Q: What does MACE-MPA-0 (machine-learned potential) give for BiLuO<sub>2</sub> (No. 166)?
A: The shear modulus (Hill average) is 43.20 GPa, the Young's modulus (Hill average) is 116.2 GPa, the elastic constant C11 is 195.3 GPa, the elastic constant C12 is 73.76 GPa, the elastic constant C13 is 73.99 GPa and the elastic constant C33 is 309.5 GPa.

Task: estimate the PET-MAD-S 1.6 (machine-learned potential) result for Nb<sub>13</sub>Ti<sub>3</sub> (No. 38).
Answer: shear modulus (Hill average) 14.58 GPa, Young's modulus (Hill average) 42.00 GPa and Poisson's ratio (Hill average) 0.440